Computed values

Sn_Ga-H complex near the a-SiO2/a-InGaZnO4 interface, 6.3 Å into the a-InGaZnO4 from interface 1 / HSE06 (remark: one site in one model; an unsure charge correction; not checked against measurements) / E_bind (> 0 if bound) relative to interstitial H 6.0 Å into amorphous InGaZnO4, E_F at VBM (a-InGaZnO4): -0.12 eV / E_b(H) referenced to H interstitial 6.0 Å inside a-InGaZnO4, bound > 0, E_F = midgap of a-InGaZnO4: -0.12 eV / H binding energy relative to interstitial H 6.0 Å into a-InGaZnO4, positive if bound, E_F at the CBM of a-InGaZnO4: -0.12 eV